Relaxed structures from a DFT study of a Si vacancy near the interface of Si4O5N2 on Si(001)

They can include metastable forms and reference structures, such as a clean host or a free molecule. Learned potentials proposed many of the starting structures, and made any amorphous part.

A periodic cell (H6N22O54Si153, net moment 2 μB), relaxed in HSE06:
235
Lattice="11.5491 0 0 0 11.5491 0 -0.5436 -0.5228 28.8671" pbc="T T T"
O 10.924 7.299 0.173
O 3.29 11.345 0.345
O 0.386 11.378 0.338
Si 10.294 11.435 0.529
Si 9.306 3.843 0.582
O 5.129 6.049 0.62
Si 4.931 11.264 0.629
Si 2.198 3.57 0.652
Si 4.56 7.561 0.686
Si 5.182 3.3 0.832
Si 9.481 7.462 1.01
Si 2.26 7.613 1.051
Si 1.837 11.377 1.148
Si 9.556 1.808 1.844
O 5.534 8.096 1.875
Si 1.787 5.541 2.04
Si 9.546 9.596 1.981
Si 5.468 1.476 2.147
Si 5.451 5.255 2.055
Si 9.373 5.531 2.237
Si 1.829 1.859 2.255
Si 5.516 9.69 2.306
Si 1.803 9.452 2.409
Si 7.564 1.754 3.279
Si 11.341 1.9 3.443
Si 7.377 5.635 3.425
Si 11.39 5.587 3.449
Si 7.602 9.685 3.404
Si 3.633 5.591 3.528
Si 11.321 9.493 3.545
Si 3.687 1.76 3.652
Si 3.674 9.605 3.764
Si 7.474 7.644 4.715
Si 11.337 -0.059 4.813
Si 7.56 -0.028 4.835
Si 7.468 3.687 4.75
Si 11.331 7.532 4.835
Si 3.678 3.723 4.941
Si 11.347 3.747 4.899
Si 3.677 7.549 4.893
Si 3.619 -0.06 5.075
Si 5.636 -0.075 6.242
Si 9.444 -0.051 6.221
Si 5.621 3.722 6.241
Si 9.366 3.757 6.197
Si 1.712 7.578 6.205
Si 5.618 7.601 6.203
Si 9.374 7.582 6.155
Si 1.643 -0.064 6.277
Si 1.724 3.731 6.264
Si 1.68 9.523 7.55
Si 9.399 9.531 7.531
Si 1.694 1.832 7.639
Si 5.598 1.817 7.616
Si 9.406 1.851 7.605
Si 1.717 5.681 7.604
Si 5.616 5.679 7.579
Si 9.354 5.697 7.577
Si 5.587 9.531 7.569
Si 3.654 1.814 8.944
Si 3.671 5.702 8.947
Si 11.307 5.682 8.926
Si 11.32 9.542 8.906
Si 3.618 9.554 8.886
Si 7.493 9.556 8.945
Si 7.488 1.823 8.992
Si 11.327 1.849 8.976
Si 7.468 5.731 9.015
Si 3.629 -0.11 10.299
Si 11.321 -0.101 10.306
Si 3.662 3.743 10.282
Si 7.49 3.763 10.31
Si 11.346 3.767 10.318
Si 11.303 7.637 10.256
Si 3.616 7.673 10.288
Si 7.467 -0.105 10.371
Si 7.414 7.7 10.377
Si 9.412 3.695 11.645
Si 1.675 7.618 11.628
Si 9.406 7.655 11.629
Si 1.716 -0.096 11.665
Si 5.498 -0.079 11.73
Si 9.421 -0.113 11.7
Si 1.755 3.752 11.657
Si 5.565 3.806 11.661
Si 5.443 7.862 11.768
Si 9.457 5.672 12.854
Si 5.495 5.827 12.88
Si 1.72 1.819 13.042
Si 5.554 1.86 13.025
Si 1.752 5.691 12.988
Si 1.67 9.527 12.994
Si 9.433 1.797 13.076
Si 9.387 9.523 13.071
Si 5.39 9.775 13.394
Si 7.489 5.84 14.047
Si -0.226 5.492 14.247
Si -0.176 1.734 14.448
Si 7.469 1.746 14.393
Si 3.646 1.996 14.368
Si 3.685 5.924 14.36
Si -0.207 9.444 14.39
Si 7.511 9.647 14.536
Si 7.311 3.902 15.253
Si -0.116 7.398 15.546
Si 7.517 7.57 15.635
Si 3.98 10.135 15.63
Si 3.589 3.955 15.686
Si -0.096 -0.229 15.797
Si -0.274 3.651 15.81
Si 7.687 -0.033 16.041
Si 3.792 7.679 16.064
H 2.516 1.175 16.668
Si 9.05 3.869 16.71
Si 2.037 -0.249 16.776
Si 5.608 4.444 16.773
Si 9.493 7.077 16.791
Si 1.713 6.904 16.942
Si 1.696 4.401 17.027
Si 5.792 6.781 17.017
Si 5.647 -0.298 17.268
N 9.289 5.416 17.419
Si 9.737 -0.08 17.457
O 8.272 2.71 17.662
N 5.618 1.196 18.292
O 5.982 3.818 18.277
O 1.353 7.792 18.276
O 5.478 9.976 18.329
N 9.785 7.605 18.43
O 9.502 10.196 18.439
O 10.219 1.098 18.51
Si 6.871 2.473 18.475
O 2.002 3.653 18.464
O 6.323 6.887 18.564
Si 9.719 5.98 18.956
Si 1.898 -0.179 19.232
Si 9.409 8.914 19.428
O 11.146 5.406 19.462
N 3.593 -0.213 19.579
O 3.446 8.574 19.608
Si 4.468 9.84 19.616
Si 4.556 1.221 19.705
Si 1.834 8.3 19.719
N 1.09 1.392 19.771
Si 1.953 2.96 19.929
Si 7.181 7.017 19.928
Si 10.916 1.274 19.976
O 7.414 2.181 19.963
N 7.829 8.623 20.033
N 1.221 9.928 20.032
N 8.523 5.889 20.149
N 3.503 2.436 20.481
O 1.395 7.021 20.704
Si 0.474 5.625 20.813
O 10.402 9.012 20.759
O 7.582 11.171 20.808
O 10.665 -0.035 20.872
O 10.226 2.45 20.871
O 1.343 4.199 20.901
O 5.426 9.627 20.9
H 6.193 6.805 20.988
Si 7.039 9.681 21.101
Si 7.073 1.123 21.155
Si -0.055 10.168 21.162
N 5.393 1.101 21.256
Si 9.054 5.602 21.748
H 2.931 0.457 22.037
Si 3.909 1.547 21.998
N 10.79 5.82 22.042
Si 9.302 2.616 22.221
O 8.681 4.101 22.202
O 8.021 1.627 22.359
O 8.127 6.635 22.59
O 7.369 9.217 22.627
O 0.575 10.362 22.655
Si 7.257 7.768 23.337
O 5.666 7.403 23.386
O 10.182 2.377 23.546
O 3.993 1.994 23.57
Si 10.98 6.142 23.73
H 1.289 4.725 23.756
O 10.811 7.726 24.08
Si 1.032 10.875 24.152
O 2.534 -0.067 24.348
N 0.876 5.447 24.328
O 3.251 8.065 24.348
H 7.105 4.345 24.376
O 9.667 5.518 24.473
O 0.074 0.527 24.636
Si 4.731 7.496 24.704
Si 3.615 1.036 24.873
Si 10.501 1.639 24.942
N 7.846 7.725 24.943
N 0.899 9.465 25.111
N 7.135 4.934 25.194
Si 8.407 6.07 25.335
Si 10.925 8.739 25.35
O 4.933 0.263 25.412
O 4.633 6.016 25.391
Si 2.214 8.483 25.544
O 9.803 9.891 25.471
O 9.228 0.895 25.609
N 5.389 8.609 25.84
O 10.998 2.77 25.976
Si 1.359 5.54 25.98
Si 7.07 8.82 26.048
N 7.281 10.543 26.044
O 3.073 1.973 26.077
Si 5.76 5.137 26.188
O 1.825 7.065 26.228
Si 8.912 11 26.267
O 2.49 4.466 26.4
Si 5.933 -0.087 26.659
O 10.914 7.896 26.723
O 2.968 9.366 26.654
N 5.114 3.671 26.81
Si 3.42 3.284 27.003
N 0.012 5.242 27.019
N 8.891 6.152 26.959
Si 4.458 9.099 27.186
O 6.476 1.292 27.315
Si -0.4 3.602 27.348
O 6.317 6.024 27.44
Si 10.478 6.505 27.439
O 7.467 8.375 27.563
Si 6.08 2.746 27.946
N 5.088 10.544 27.888
O 9.225 11.019 27.862
Si 7.647 6.794 27.956
O 0.716 2.828 28.211
O 9.885 3.581 28.322
O 4.374 7.906 28.253
O 7.431 3.425 28.507
H 1.207 7.33 28.559
N 3.188 2.986 28.719

A periodic cell (H6N22O54Si153, charge -1, net moment 1 μB), relaxed in HSE06:
235
Lattice="11.5491 0 0 0 11.5491 0 -0.5436 -0.5228 28.8671" pbc="T T T"
O 10.91 7.288 0.161
O 3.281 11.335 0.344
O 0.377 11.37 0.336
Si 10.285 11.431 0.531
Si 9.297 3.837 0.581
O 5.125 6.039 0.619
Si 4.922 11.255 0.635
Si 2.189 3.57 0.669
Si 4.555 7.55 0.682
Si 5.171 3.295 0.84
Si 9.47 7.454 1.003
Si 2.256 7.6 1.054
Si 1.829 11.368 1.151
Si 9.549 1.801 1.848
O 5.535 8.088 1.863
Si 9.538 9.586 1.98
Si 5.458 1.467 2.149
Si 5.445 5.248 2.059
Si 1.781 5.533 2.054
Si 9.366 5.525 2.235
Si 1.822 1.847 2.262
Si 5.51 9.678 2.309
Si 1.795 9.441 2.41
Si 7.556 1.737 3.284
Si 7.372 5.619 3.428
Si 7.595 9.667 3.407
Si 11.333 1.884 3.453
Si 3.631 5.576 3.537
Si 11.38 5.574 3.456
Si 11.313 9.476 3.545
Si 3.68 1.743 3.66
Si 3.667 9.586 3.766
Si 7.469 7.625 4.722
Si 11.33 -0.08 4.819
Si 7.553 -0.049 4.838
Si 7.459 3.669 4.754
Si 11.325 7.518 4.841
Si 3.672 3.706 4.949
Si 11.337 3.733 4.907
Si 3.672 7.533 4.901
Si 3.613 -0.082 5.08
Si 5.63 -0.102 6.248
Si 9.435 -0.082 6.226
Si 9.352 3.734 6.205
Si 1.707 7.561 6.213
Si 5.614 7.58 6.211
Si 9.369 7.558 6.162
Si 1.638 -0.09 6.284
Si 1.716 3.715 6.272
Si 5.616 3.702 6.251
Si 9.393 9.499 7.545
Si 1.686 1.809 7.641
Si 5.591 1.79 7.62
Si 9.399 1.82 7.604
Si 1.712 5.665 7.614
Si 5.61 5.661 7.591
Si 9.348 5.674 7.588
Si 1.675 9.499 7.565
Si 5.579 9.506 7.583
Si 3.646 1.781 8.947
Si 11.301 5.654 8.938
Si 3.614 9.528 8.907
Si 11.312 9.504 8.92
Si 7.484 1.785 8.993
Si 11.317 1.802 8.975
Si 3.667 5.69 8.962
Si 7.462 5.721 9.03
Si 7.484 9.52 8.961
Si 3.605 -0.133 10.319
Si 11.337 -0.138 10.318
Si 3.657 3.717 10.273
Si 7.497 3.735 10.293
Si 11.351 3.72 10.309
Si 11.303 7.599 10.276
Si 3.589 7.651 10.323
Si 7.463 -0.142 10.382
Si 7.384 7.683 10.425
Si 9.417 3.67 11.633
Si 5.577 3.793 11.63
Si 9.398 7.645 11.646
Si 9.425 -0.15 11.696
Si 5.492 -0.095 11.733
Si 1.753 3.672 11.654
Si 1.647 7.627 11.672
Si 1.704 11.32 11.704
Si 5.397 7.88 11.836
Si 1.728 5.625 12.947
Si 9.454 5.645 12.851
Si 5.49 5.795 12.869
Si 1.762 1.73 13.034
Si 5.574 1.865 12.994
Si 9.454 1.771 13.056
Si 1.969 9.448 13.136
Si 9.42 9.509 13.105
Si 5.312 9.857 13.506
Si 7.484 5.817 14.044
Si -0.228 5.443 14.243
Si 3.66 5.679 14.32
Si -0.093 9.416 14.311
Si -0.155 1.689 14.427
Si 7.493 1.74 14.371
Si 3.708 1.771 14.407
Si 7.505 9.677 14.541
Si 7.331 3.88 15.263
Si -0.117 7.381 15.5
Si 4.06 11.213 15.478
Si 7.52 7.578 15.605
Si 3.611 3.773 15.715
Si -0.082 -0.277 15.769
Si -0.269 3.597 15.801
Si 3.735 7.405 15.945
Si 7.724 0.002 16.059
Si 9.074 3.865 16.718
Si 1.995 -0.081 16.821
H 2.199 1.414 16.834
Si 5.62 4.42 16.778
Si 9.5 7.08 16.75
Si 1.676 6.834 16.907
Si 1.701 4.333 17.018
Si 5.797 6.77 16.966
Si 5.667 -0.074 17.25
Si 9.777 -0.061 17.436
N 9.311 5.424 17.399
O 8.314 2.756 17.739
O 1.378 7.766 18.235
O 5.41 10.092 18.167
O 6.035 3.909 18.32
N 5.675 1.308 18.387
N 9.797 7.622 18.394
O 9.535 10.223 18.434
O 10.268 1.109 18.506
O 2.002 3.666 18.499
O 6.311 6.93 18.523
Si 6.917 2.568 18.561
Si 9.73 6.002 18.928
Si 1.908 -0.126 19.236
Si 9.434 8.93 19.393
O 11.151 5.431 19.457
O 3.456 8.633 19.516
Si 4.472 9.907 19.498
N 3.606 -0.142 19.579
Si 4.573 1.282 19.75
Si 1.851 8.325 19.66
N 1.101 1.423 19.828
Si 7.184 7.055 19.879
Si 10.927 1.284 19.986
Si 1.955 2.989 19.967
N 7.847 8.657 19.992
N 1.237 9.95 20.003
O 7.436 2.281 20.061
N 8.525 5.921 20.12
N 3.509 2.482 20.533
O 1.409 7.06 20.677
O 10.423 9.011 20.734
O 7.589 -0.33 20.809
Si 0.481 5.669 20.8
O 5.447 9.672 20.768
O 10.675 -0.033 20.876
O 10.226 2.451 20.885
O 1.345 4.243 20.924
H 6.201 6.851 20.947
Si 7.044 9.717 21.044
Si -0.037 10.168 21.138
Si 7.08 1.164 21.198
N 5.401 1.14 21.307
Si 9.051 5.629 21.718
Si 3.908 1.576 22.032
N 10.787 5.858 22.027
H 2.942 0.476 22.058
Si 9.305 2.639 22.23
O 8.69 4.127 22.186
O 8.034 1.64 22.412
O 8.114 6.65 22.57
O 7.324 9.229 22.579
O 0.593 10.349 22.639
Si 7.235 7.785 23.304
O 5.646 7.408 23.373
O 3.974 2.017 23.608
O 10.188 2.419 23.56
H 1.286 4.75 23.732
Si 10.969 6.156 23.716
O 10.798 7.738 24.08
Si 1.026 10.872 24.136
N 0.861 5.454 24.319
O 3.237 8.067 24.345
O 2.522 -0.064 24.358
H 7.084 4.365 24.355
O 9.654 5.531 24.456
O 0.056 0.522 24.605
Si 4.72 7.499 24.696
Si 3.598 1.039 24.892
Si 10.5 1.644 24.936
N 7.829 7.741 24.914
N 0.89 9.47 25.11
N 7.121 4.944 25.18
Si 8.392 6.086 25.312
O 4.918 0.262 25.421
O 4.621 6.018 25.384
Si 10.916 8.745 25.35
Si 2.202 8.483 25.543
O 9.792 9.894 25.476
O 9.225 0.899 25.604
N 5.377 8.612 25.832
O 11.013 2.752 25.986
Si 1.345 5.537 25.971
Si 7.059 8.827 26.032
N 7.271 10.551 26.04
O 3.056 1.964 26.105
Si 5.749 5.138 26.181
O 1.814 7.062 26.222
Si 8.903 11.008 26.268
O 2.476 4.463 26.395
Si 5.921 -0.088 26.665
O 10.909 7.899 26.722
O 2.959 9.361 26.654
N 5.102 3.674 26.81
N 8.878 6.164 26.936
Si 3.406 3.286 27.014
N -0.003 5.239 27.008
Si 4.45 9.093 27.185
O 6.462 1.292 27.318
Si -0.407 3.599 27.351
O 6.308 6.024 27.432
Si 10.465 6.504 27.427
O 7.458 8.377 27.545
Si 7.638 6.797 27.944
N 5.081 10.536 27.891
O 9.215 11.024 27.862
Si 6.065 2.747 27.951
O 0.702 2.837 28.229
O 4.364 7.893 28.244
O 9.865 3.578 28.307
O 7.417 3.423 28.511
H 1.199 7.306 28.561
N 3.176 2.992 28.728

A periodic cell (H6N22O54Si153, charge -2), relaxed in HSE06:
235
Lattice="11.5491 0 0 0 11.5491 0 -0.5436 -0.5228 28.8671" pbc="T T T"
O 10.918 7.255 0.143
O 0.399 11.311 0.326
O 3.304 11.272 0.346
Si 10.306 11.384 0.53
Si 9.311 3.8 0.575
O 5.163 6 0.62
Si 4.946 11.219 0.645
Si 2.203 3.538 0.67
Si 4.581 7.507 0.683
Si 5.182 3.266 0.831
Si 9.487 7.407 1.004
Si 2.284 7.536 1.07
Si 1.849 11.31 1.147
Si 9.574 1.753 1.836
O 5.582 8.051 1.841
Si 9.567 9.534 1.987
Si 5.485 1.434 2.137
Si 5.477 5.203 2.063
Si 1.811 5.472 2.081
Si 1.853 1.793 2.245
Si 9.397 5.471 2.241
Si 5.546 9.633 2.313
Si 1.823 9.385 2.413
Si 7.588 1.676 3.279
Si 11.368 1.812 3.433
Si 7.406 5.549 3.443
Si 7.628 9.606 3.418
Si 11.41 5.488 3.481
Si 3.67 5.509 3.553
Si 11.346 9.405 3.553
Si 3.708 1.679 3.651
Si 3.701 9.52 3.767
Si 7.508 7.558 4.731
Si 7.504 3.59 4.769
Si 11.364 7.441 4.847
Si 7.591 11.441 4.843
Si 11.373 11.409 4.813
Si 11.388 3.619 4.923
Si 3.713 7.468 4.909
Si 3.72 3.626 4.959
Si 3.659 11.405 5.078
Si 9.407 3.614 6.22
Si 1.748 7.477 6.218
Si 5.655 7.507 6.221
Si 9.413 7.477 6.169
Si 9.484 11.401 6.221
Si 1.776 3.594 6.296
Si 5.66 3.593 6.271
Si 1.682 11.39 6.28
Si 5.671 11.373 6.257
Si 9.447 9.437 7.529
Si 1.759 5.561 7.601
Si 5.663 5.564 7.577
Si 9.422 5.563 7.566
Si 1.725 9.431 7.551
Si 5.63 9.433 7.594
Si 1.788 1.69 7.703
Si 5.643 1.685 7.671
Si 9.415 1.707 7.659
Si 3.711 5.548 8.935
Si 11.363 5.602 8.944
Si 7.559 9.444 8.949
Si 3.649 9.453 8.901
Si 11.367 9.465 8.907
Si 11.375 1.747 8.972
Si 7.543 5.548 8.979
Si 3.75 1.582 9.073
Si 7.498 1.59 9.096
Si 3.701 7.529 10.23
Si -0.168 -0.176 10.316
Si 3.726 3.592 10.291
Si 7.508 3.595 10.309
Si -0.162 3.668 10.309
Si 7.516 7.518 10.274
Si -0.165 7.573 10.279
Si 3.822 11.18 10.512
Si 7.394 11.192 10.55
Si 1.793 3.646 11.64
Si 9.442 3.631 11.625
Si 1.779 7.576 11.631
Si 9.458 7.627 11.62
Si 5.588 7.874 11.582
Si 1.774 -0.185 11.669
Si 9.465 -0.178 11.674
Si 5.611 3.585 11.699
Si 5.554 10.575 12.309
Si 5.561 5.784 12.746
Si 9.493 5.629 12.816
Si 1.784 5.607 12.931
Si 5.572 1.496 13.021
Si 1.777 1.747 13.062
Si 9.449 1.748 13.055
Si 1.822 9.485 13.072
Si 9.457 9.517 13.096
Si 7.513 5.852 13.986
Si -0.191 5.48 14.212
Si 3.748 5.742 14.239
Si 3.891 9.674 14.237
Si 7.439 9.845 14.316
Si -0.167 1.743 14.429
Si 7.475 1.752 14.378
Si 3.718 1.857 14.433
Si -0.132 9.449 14.377
Si 7.333 3.92 15.215
Si 7.511 7.717 15.437
Si -0.11 7.407 15.496
Si 3.654 3.884 15.686
Si 3.823 7.636 15.68
Si -0.183 -0.203 15.794
Si 3.751 -0.066 15.774
Si -0.24 3.676 15.805
Si 7.665 0.029 16.039
Si 9.071 3.94 16.685
Si 5.652 4.535 16.744
Si 9.456 7.176 16.685
Si 5.821 6.895 16.835
Si 1.775 6.984 16.812
Si 1.765 0.23 16.975
H 1.747 1.73 16.993
Si 1.76 4.453 17.002
Si 5.601 0.021 17.267
N 9.258 5.521 17.344
Si 9.678 0.039 17.458
O 8.315 2.856 17.745
O 1.464 7.91 18.154
O 5.389 10.195 18.213
O 6.05 4.027 18.3
N 9.739 7.719 18.346
N 5.653 1.419 18.394
O 6.329 7.079 18.41
O 10.253 1.184 18.534
O 2.018 3.791 18.506
O 9.484 10.326 18.47
Si 6.909 2.672 18.553
Si 9.687 6.093 18.87
Si 1.859 0.012 19.302
O 11.112 5.53 19.409
Si 9.387 9.008 19.379
Si 4.446 10.018 19.536
N 3.569 -0.033 19.598
Si 1.84 8.435 19.621
O 3.447 8.737 19.567
Si 4.55 1.392 19.749
Si 7.143 7.139 19.805
N 1.066 1.557 19.914
Si 10.895 1.372 20.018
Si 1.937 3.11 19.974
N 7.809 8.733 20.002
N 1.207 10.044 20.002
O 7.416 2.362 20.06
N 8.49 6.001 20.074
N 3.489 2.589 20.549
O 1.357 7.167 20.613
O 10.389 9.076 20.715
O 7.572 -0.251 20.84
Si 0.441 5.774 20.751
H 6.139 6.894 20.847
O 5.419 9.779 20.809
O 10.662 0.046 20.908
O 10.175 2.528 20.911
O 1.32 4.369 20.913
Si 7.02 9.795 21.063
Si -0.071 10.226 21.131
Si 7.05 1.248 21.195
N 5.373 1.226 21.306
Si 9.02 5.705 21.67
Si 3.882 1.653 22.034
N 10.756 5.933 21.988
H 2.897 0.569 22.053
Si 9.258 2.718 22.248
O 8.661 4.212 22.179
O 7.975 1.735 22.429
O 8.091 6.721 22.531
O 7.301 9.291 22.597
O 0.567 10.355 22.637
Si 7.222 7.835 23.296
O 5.637 7.437 23.363
O 3.969 2.044 23.625
O 10.133 2.466 23.581
H 1.295 4.799 23.67
Si 10.954 6.181 23.683
O 10.797 7.758 24.071
Si 1.009 10.886 24.125
O 2.506 -0.047 24.345
H 7.073 4.393 24.318
N 0.842 5.459 24.286
O 3.234 8.075 24.338
O 9.642 5.556 24.425
O 0.03 0.538 24.572
Si 4.716 7.504 24.689
Si 3.591 1.042 24.888
Si 10.477 1.656 24.93
N 7.821 7.755 24.905
N 0.888 9.485 25.109
N 7.118 4.951 25.158
Si 8.384 6.098 25.292
Si 10.916 8.754 25.347
O 4.902 0.247 25.418
O 4.621 6.017 25.366
Si 2.196 8.487 25.535
O 9.79 9.9 25.467
O 9.216 0.901 25.615
N 5.373 8.603 25.837
Si 1.339 5.53 25.939
O 11.023 2.741 25.985
Si 7.054 8.821 26.04
N 7.268 10.543 26.043
O 3.051 1.957 26.109
Si 5.749 5.135 26.165
O 1.804 7.057 26.195
Si 8.9 11.003 26.271
O 2.475 4.46 26.372
Si 5.91 -0.102 26.66
O 10.907 7.899 26.714
O 2.955 9.348 26.657
N 5.104 3.671 26.798
N 8.878 6.163 26.915
Si 3.406 3.285 27.007
N -0.004 5.23 26.98
Si 4.444 9.073 27.192
O 6.453 1.282 27.301
Si -0.399 3.593 27.346
O 6.312 6.014 27.417
Si 10.466 6.495 27.408
O 7.458 8.361 27.549
Si 6.067 2.737 27.941
Si 7.645 6.779 27.941
N 5.087 10.513 27.89
O 9.228 10.995 27.86
O 0.712 2.837 28.226
O 4.353 7.862 28.239
O 9.869 3.569 28.295
O 7.429 3.394 28.502
H 1.228 7.219 28.572
N 3.186 2.979 28.718

A periodic cell (H6N22O54Si153, charge -2), relaxed in HSE06:
235
Lattice="11.5491 0 0 0 11.5491 0 -0.5436 -0.5228 28.8671" pbc="T T T"
O 10.908 7.288 0.154
O 3.278 11.335 0.342
O 0.376 11.371 0.333
Si 10.283 11.43 0.531
Si 9.297 3.836 0.578
O 5.118 6.041 0.616
Si 4.92 11.255 0.635
Si 2.187 3.571 0.667
Si 4.551 7.553 0.681
Si 5.168 3.296 0.839
Si 9.47 7.455 1.001
Si 2.253 7.604 1.056
Si 1.827 11.37 1.151
Si 9.547 1.801 1.847
O 5.535 8.092 1.857
Si 9.536 9.587 1.981
Si 5.455 1.468 2.149
Si 5.442 5.251 2.058
Si 1.779 5.535 2.054
Si 9.364 5.526 2.231
Si 1.819 1.85 2.262
Si 5.507 9.68 2.31
Si 1.792 9.445 2.413
Si 7.553 1.74 3.286
Si 7.369 5.622 3.426
Si 7.592 9.67 3.41
Si 11.33 1.887 3.454
Si 3.628 5.578 3.538
Si 11.377 5.577 3.456
Si 11.31 9.479 3.549
Si 3.677 1.745 3.662
Si 3.665 9.588 3.769
Si 7.466 7.627 4.725
Si 11.325 -0.077 4.825
Si 7.55 -0.046 4.843
Si 7.455 3.674 4.755
Si 11.32 7.52 4.845
Si 11.332 3.736 4.909
Si 3.668 7.534 4.904
Si 3.668 3.709 4.952
Si 3.61 -0.079 5.084
Si 9.431 -0.076 6.235
Si 9.347 3.743 6.207
Si 1.703 7.562 6.217
Si 5.61 7.583 6.215
Si 9.365 7.561 6.168
Si 1.634 -0.087 6.289
Si 5.627 -0.098 6.254
Si 1.711 3.718 6.275
Si 5.613 3.706 6.255
Si 1.682 1.813 7.646
Si 5.588 1.796 7.626
Si 9.393 1.832 7.61
Si 1.706 5.666 7.62
Si 5.606 5.664 7.597
Si 9.342 5.679 7.598
Si 1.671 9.501 7.57
Si 5.574 9.509 7.588
Si 9.386 9.503 7.553
Si 11.298 5.66 8.948
Si 3.61 9.531 8.914
Si 11.307 9.507 8.926
Si 3.643 1.787 8.952
Si 7.479 1.794 9.004
Si 11.311 1.817 8.98
Si 3.661 5.691 8.967
Si 7.456 5.727 9.041
Si 7.477 9.522 8.97
Si 3.604 -0.126 10.321
Si 11.324 -0.127 10.313
Si -0.194 3.73 10.325
Si 3.657 3.721 10.284
Si 7.489 3.743 10.309
Si 11.301 7.604 10.291
Si 3.585 7.651 10.328
Si 7.454 -0.137 10.388
Si 7.37 7.687 10.44
Si 9.415 3.673 11.642
Si 1.691 -0.21 11.69
Si 9.418 -0.155 11.7
Si 5.487 -0.106 11.745
Si 1.759 3.692 11.677
Si 5.569 3.805 11.653
Si 1.65 7.633 11.685
Si 9.39 7.644 11.655
Si 5.38 7.877 11.854
Si 9.448 5.646 12.864
Si 5.46 5.801 12.907
Si 1.77 1.738 13.039
Si 5.567 1.862 12.995
Si 1.761 5.642 12.985
Si 9.455 1.766 13.059
Si 1.979 9.481 13.118
Si 9.408 9.505 13.117
Si 5.247 9.854 13.53
Si 7.474 5.818 14.054
Si -0.222 5.451 14.243
Si -0.087 9.404 14.31
Si -0.151 1.692 14.428
Si 7.491 1.736 14.368
Si 3.713 1.777 14.424
Si 3.664 5.777 14.418
Si 7.474 9.649 14.545
Si 7.326 3.872 15.266
Si -0.079 7.374 15.518
Si 4.045 11.177 15.463
Si 7.493 7.558 15.638
Si 3.621 3.792 15.711
Si -0.084 -0.284 15.761
Si -0.251 3.601 15.803
Si 3.772 7.697 15.874
Si 7.715 -0.012 16.048
Si 9.083 3.86 16.705
Si 9.51 7.08 16.736
Si 1.998 -0.09 16.805
H 2.2 1.407 16.829
Si 5.624 4.426 16.784
Si 1.792 6.85 16.864
Si 1.722 4.358 17.016
Si 5.708 6.768 16.965
Si 5.658 -0.087 17.239
Si 9.77 -0.069 17.425
N 9.317 5.42 17.39
O 8.322 2.749 17.732
O 1.409 7.734 18.224
O 5.42 10.092 18.182
O 6.043 3.903 18.331
N 5.673 1.301 18.378
N 9.804 7.615 18.39
O 9.531 10.219 18.433
O 10.265 1.097 18.503
Si 6.921 2.561 18.547
O 2.004 3.669 18.501
O 6.286 6.917 18.526
Si 9.729 5.996 18.916
Si 1.908 -0.134 19.218
Si 9.432 8.921 19.384
O 11.141 5.415 19.461
O 3.461 8.628 19.541
Si 4.474 9.901 19.502
N 3.604 -0.148 19.581
Si 1.855 8.311 19.642
Si 4.574 1.276 19.738
N 1.102 1.417 19.822
Si 7.172 7.045 19.859
Si 10.93 1.276 19.977
O 7.446 2.262 20.048
Si 1.955 2.986 19.958
N 7.845 8.646 19.985
N 1.233 9.939 19.987
N 8.522 5.918 20.112
N 3.508 2.475 20.532
O 1.403 7.055 20.677
O 10.416 9.008 20.733
O 7.596 -0.341 20.814
Si 0.481 5.661 20.791
O 5.447 9.671 20.778
O 10.681 -0.035 20.878
O 10.229 2.444 20.881
O 1.345 4.237 20.929
H 6.214 6.847 20.954
Si 7.046 9.706 21.036
Si -0.035 10.16 21.122
Si 7.082 1.155 21.185
N 5.404 1.135 21.3
Si 9.05 5.623 21.703
Si 3.91 1.567 22.02
N 10.785 5.852 22.023
H 2.948 0.464 22.06
Si 9.304 2.632 22.218
O 8.692 4.121 22.182
O 8.032 1.635 22.406
O 8.12 6.631 22.581
O 7.329 9.217 22.575
O 0.596 10.338 22.631
Si 7.238 7.775 23.294
O 5.646 7.4 23.373
O 3.974 2.011 23.601
O 10.182 2.412 23.555
H 1.33 4.803 23.705
Si 10.965 6.152 23.707
O 10.789 7.735 24.072
Si 1.024 10.865 24.123
H 7.082 4.366 24.35
N 0.859 5.454 24.317
O 3.236 8.06 24.343
O 2.518 -0.069 24.358
O 9.662 5.525 24.468
O 0.052 0.512 24.599
Si 4.721 7.495 24.693
Si 3.597 1.036 24.883
Si 10.498 1.638 24.928
N 7.826 7.737 24.91
N 0.888 9.463 25.103
N 7.122 4.939 25.179
Si 8.392 6.083 25.307
Si 10.914 8.74 25.341
O 4.915 0.258 25.418
O 4.621 6.015 25.384
Si 2.2 8.478 25.54
O 9.79 9.89 25.475
O 9.225 0.895 25.603
N 5.375 8.61 25.829
O 11.014 2.744 25.981
Si 1.343 5.535 25.967
Si 7.058 8.824 26.026
N 7.269 10.548 26.038
O 3.058 1.963 26.098
Si 5.75 5.135 26.18
O 1.818 7.059 26.226
Si 8.902 11.004 26.266
O 2.475 4.461 26.391
O 2.957 9.36 26.649
Si 5.918 -0.091 26.661
O 10.909 7.893 26.714
N 5.101 3.672 26.808
N 8.874 6.163 26.934
Si 3.405 3.284 27.009
N -0.005 5.235 27.002
Si 4.447 9.092 27.181
O 6.459 1.29 27.315
Si -0.409 3.594 27.344
O 6.307 6.021 27.431
Si 10.462 6.501 27.422
O 7.454 8.375 27.54
Si 7.637 6.796 27.942
N 5.078 10.535 27.888
O 9.213 11.021 27.86
Si 6.062 2.744 27.95
O 0.7 2.836 28.225
O 4.361 7.891 28.239
O 9.861 3.574 28.299
O 7.416 3.42 28.506
H 1.196 7.311 28.563
N 3.174 2.99 28.723
